Calculations on AlSbO3 (space group P212121) with r²SCAN+rVV10 yield a m_h* along b of 3.1 m_e, a hole mass parallel to the c-axis of 4.5 m_e and an a-axis hole effective mass of 19 m_e.